Simulation summary

compound & symmetry & case & method & remark & result \\
\hline
wurtzite AlN & P63mc & Sn on Al's site, in its lowest form at each charge & r²SCAN & not checked against measurements & P$_{min}$ (q = +1, E$_F$ at VBM), lowest principal value of the elastic dipole tensor P$_{ij}$ (P > 0 for expansion) 6.9 eV; intermediate principal value of the force dipole tensor (elastic dipole, positive for dilation of the crystal) in the +1 charge state, E$_F$ at the valence band top 6.9 eV; largest principal value of the elastic dipole tensor in charge state +1 with the Fermi level at the VBM (positive for lattice expansion) 16.1 eV \\
(101) surface of α-cristobalite SiO$_2$ with a single-silanol density of 4.9 nm⁻² & - & etch step (*O)SiF3 + HCl(g) → *OH + SiClF3(g) (HCl breaking the last Si-O back bond), computational cell spanning 1.63 nm² in the surface plane & HSE06-D3(BJ)//r²SCAN+rVV10 & not checked against measurements & ΔE$_{ads}$ prior to reaction (< 0 when bound) -0.42 eV; ΔE$_{rxn}$ with reactants and products at infinite separation 0.53 eV; ΔE (separated reactants → adsorbed products) 0.20 eV; desorption energy of the gas-phase product 0.34 eV \\
TiSi$_2$(001) (Strukturbericht C54, clean surface) & - & Si atom (bonded to 2 H and 2 N, and to Si of the surface) of intact adsorbed SiH2(NEt2)2, at a coverage of 0.64/nm² & r²SCAN+rVV10 & the thin slab distorts; the surface is metastable, as it has a lower form; partly dissociated, with a bond stretched by over 18% & minimum Si–H bond length 1.50 Å; longest Si–H bond length 1.52 Å; d_Si-N 2.04 Å; distance from Si to the surface Si atom it is bonded to 2.40 Å; vertical distance above the highest heavy atom of the adsorbate-free surface 2.2 Å \\
a-InGaZnO$_4$ (cooling rate 3 K/ps) & - & O atom (neighbours Ga at 1.90 Å (which has 4 O), Ga at 2.06 Å (5 O), In at 2.17 Å (5 O), In at 2.27 Å (5 O); 3.26 Å from the defect) at an O vacancy (charge +2; the missing O was bonded to 1 In, 1 Ga and 2 Zn; nearest metals Zn at 2.1 Å, Zn at 2.2 Å, Ga at 2.2 Å, In at 2.3 Å and Ga at 2.9 Å) & LAK ΔSCF on r²SCAN geometries & not checked against measurements; a learned potential made the glass; without the cell's charged background, about 0.2 eV higher per unit of positive charge & oxygen 1s core-level binding energy minus its mean value in the film without defects 0.53 eV \\
bare Si(001)-2×1 surface & - & reaction SnH4(g) → SnH3* + H* (dissociative adsorption; SnH3 goes to the Ge atom and H to the Si atom) at the two atoms of one dimer (bare Si and bare Ge), cell cross-section 2.36 nm² parallel to the surface & r²SCAN+rVV10 & - & length of the newly formed Sn-Ge bond in the product 2.61 Å; length of the newly formed H-Si bond in the product 1.49 Å \\
zinc blende Al0.67Sc0.33N with Hf on 12.5% of the cation sites and compensating vacancies on 4.17% of the cation sites & - & stress-free, one quasi-random Al24Sc16Hf6N48 cell & r²SCAN+rVV10 & - & effective coordination number of aluminum 4.0; mean bond length at Al sites 1.916 Å; effective coordination number of scandium 3.9; mean bond length at Sc sites 2.081 Å; effective coordination number of hafnium 4.0; mean bond length at Hf sites 2.031 Å \\
NiSi & Pnma & Cl migration by the interstitial mechanism, at rest Cl takes a site of Si and pushes that atom out, in the fastest direction, along [010], under 1 bar of Cl2, as if the solution stayed dilute and no compound formed & PBEsol + harmonic transition-state theory on rescaled r²SCAN geometries and vibrations & not checked against measurements; the small cell strains the interstitial, raising its energy; the small cell strains the saddle, raising its energy; one saddle of the network is mostly a move of host atoms, with an assumed prefactor; an unconverged hop may be higher; a lower path may have been missed; reaching this path from the most stable site may cost more & log₁₀[Φ/(atoms m⁻¹ s⁻¹)] at 100 °C -62.9; log₁₀[Φ/(atoms m⁻¹ s⁻¹)] at 400 °C -27.1; log₁₀[Φ/(atoms m⁻¹ s⁻¹)] at 800 °C -10.4 \\
decomposition of surface-bound N$_2$H$_4$ to surface-bound NH$_2$NH and H on Ir(111) with 7.8 coadsorbed NH per nm² & - & 1.03 nm² of surface per periodic cell & optB88-vdW//rev-vdW-DF2 & the same calculation in rev-vdW-DF2 missed its lab check on clean surfaces' barriers & ΔE$_{TS}$ relative to the clean surface (gas-phase reference for both) 1.10 eV \\
Si(111):H with a single H on every topmost Si atom & - & surface Si atom (bonded to 3 Si, and to O of the adsorbate; 0.8 Å below the adsorbate-free surface's top heavy atom) beside reacted MoO2Cl2 (split into Cl2MoO (on H and Si) and O (on Si)), at a coverage of 0.87/nm² & r²SCAN on r²SCAN+rVV10 geometries & other products may be lower & Si Bader charge (ground state) 0.47 e; final-state partial charge on Si from Bader analysis, including the charge of the core hole -0.49 e \\
Pt2 cluster adsorbed on clean alpha-Al$_2$O$_3$(0001) & - & unreacted on the surface & PBEsol & the same calculation in r2SCAN+rVV10 missed its lab check; the flat form isn't level & energy of the heaped or upright form less the flat-lying form 0.73 eV \\
monoclinic (P21/c) ZrO2 with Ce on 6.25% of the cation sites, with the dopants filling adjacent cation planes in turn, normal to the polar phase's c axis & - & stress-free, Zr30Ce2O64 cell & HSE06 on r²SCAN+rVV10 geometries & not checked against measurements & E − E_Pca2_1 -47.8 meV per formula unit \\
Cl at the Σ13 (510)[001] symmetric tilt grain boundary in bcc Mo & - & one solute atom per 0.76 nm² & RPBE & only its sign in r2SCAN was checked against measurements & Δ(2γ_int) per solute atom in the Rice-Wang model, solute at its most stable site on either fracture surface (negative = embrittling) -4.03 eV \\
the aqueous cleavage of the Si-Cl bond of Si(SiH3)3-Cl (a cluster model of silicon after a halogen's etch) by water (helped by NH4⁺) & - & 3 further explicit waters, etchant at 1 mol/L, direct path with no adduct & B3LYP-D4/C-PCM & this method missed its lab check & Gibbs free energy increase at 25 °C between the two points that define the ωB97M-V barrier 54.3 kJ mol⁻¹ \\
first transition state in the aqueous cleavage of the B-N bond of B(NH2)(OH)-NHB(NH2)2 (a cluster model of boron nitride) by HF2⁻ & - & 3 further explicit waters, etchant at 1 mol/L, associative path; at this point: B-F forms & B3LYP-D4/C-PCM & - & B–N(leaving group) distance 1.427 Å; imag. freq. (abs. value) 153 cm-1; r(B–F, forming) 2.201 Å; angle between the forming bond and the leaving-group bond 103 degrees \\
adsorbed Al(C$_2$H$_5$)$_2$F on Al-terminated Al$_3$Ti(110) & - & - & rev-vdW-DF2 & some starts fell apart, so it may be short-lived & shortest bond from adsorbate Al to surface Al 2.88 Å; closest Al(ads)–Ti(surf) contact 3.10 Å; closest F(ads)–Al(surf) contact 1.86 Å; length of the longest Al-C bond within the adsorbed species 2.03 Å; longest intra-adsorbate C-C bond length 1.54 Å; r(Al–F) within the adsorbate 1.89 Å \\
polar orthorhombic (Pca21) HfO2 with Al on 6.25% of the cation sites and compensating vacancies on 1.56% of the O sites & - & (111) film at 0% biaxial strain, one quasi-random Hf30Al2O63 cell, uniform polarization reversal with the polar and spacer layers swapping roles & r²SCAN+rVV10 & not checked against measurements & energy offset of the reversed-polarization state from the starting state, without dopant migration 23.4 meV per formula unit; spontaneous polarization P$_s$ (half the switched charge along c) 43.0 μC/cm²; out-of-plane P$_s$ 25.1 μC/cm² \\
dissociative electron attachment to gas-phase W(CF$_3$)Cl$_5$ forming CF$_3$⁻ and WCl$_5$ & - & - & r²SCAN-D4//ωB97X-D3(BJ) & not checked against measurements & thermodynamic threshold energy at 0 K -0.50 eV \\
monoclinic HfO2(010) between Mo(110) electrodes & - & mean line of the regular Mo atoms inside the electrode in a stack & LAK ΔSCF on r²SCAN geometries & one small model of the interface & BE(Mo 3d5/2) from the Fermi level after calibration against a single measured line 228.18 eV \\
gas-phase reaction PH2Et → PH3 + C2H4 & - & - & PBE0-D3(BJ) & - & modulus of the imaginary harmonic frequency of the transition structure 1363 cm-1; d$_{TS}$(C-H), breaking bond 1.397 Å; d$_{TS}$(P-C), breaking bond 2.485 Å; d$_{TS}$(P-H), forming bond 1.684 Å \\
a-InGaZnO (In:Ga:Zn = 3:1:2) & - & In atom (bonded to 5 O; 2.60 Å from the defect) at interstitial H (charge -1; as a hydroxyl; nearest metals Zn at 2.4 Å, Zn at 2.4 Å, Zn at 2.6 Å, In at 2.6 Å and In at 2.7 Å) & r²SCAN & such values missed their lab check, which had only other elements; a learned potential made the glass; it may ionize in a larger cell; metals trap two of the electrons, and in HSE06 such forms are almost never as stable as charge +1 & indium-115 quadrupolar coupling C_Q 164 MHz; quadrupolar asymmetry 0.39 \\
interstitial H in a stack of orthorhombic Hf0.5Zr0.5O2 between TiN(111) electrodes with 5.6 more O per nm² & - & 2.6 angstrom beneath interface no. 1 within the electrode, 6.3×10¹³ per square centimetre & LAK & one site in one model; not checked against measurements & defect formation energy at the electrode Fermi level, referenced to H$_2$ molecules 2.25 eV \\
polar orthorhombic (Pca21) Hf0.5Zr0.5O2 with Sc on 6.25% of the cation sites and compensating vacancies on 1.56% of the O sites & - & (111) film at +2% biaxial strain, one quasi-random Hf15Zr15Sc2O63 cell, uniform polarization reversal with oxygen crossing the cation planes, through Pbcm & r²SCAN+rVV10 & not checked against measurements & ferroelectric switching barrier 160.7 meV per formula unit; energy offset of the reversed-polarization state from the starting state, without dopant migration -3.4 meV per formula unit; spontaneous polarization P$_s$ (half the switched charge along c) 70.0 μC/cm²; out-of-plane P$_s$ 39.7 μC/cm² \\
Ruddlesden-Popper phase Ba$_2$HfO$_4$ & - & film orientation: (001), biaxial strain: +2%, SG: P42/ncm, axes: ideal RP cell, a ≤ b, T: 0 K, single domain, constant strain & PBEsol & not checked against measurements; functionals give different space groups & effective out-of-plane k value over ±1 MV/cm 17.9; out-of-plane ΔP at 1 MV/cm 1.49 μC/cm²; electrostatic energy density stored at 1 MV/cm along the film normal 0.75 J/cm³ \\
bare ($\bar{1}$11) surface of monoclinic HfO$_2$ & - & surface Hf atom (bonded to 6 O, and to C of the adsorbate; 0.9 Å below the adsorbate-free surface's top heavy atom) beside intact adsorbed ZnEt2, at a coverage of 0.76/nm² & r²SCAN+rVV10 & - & minimum Hf–O bond length 2.03 Å; longest Hf–O bond length 2.33 Å; Hf–C(ads) bond length 2.76 Å \\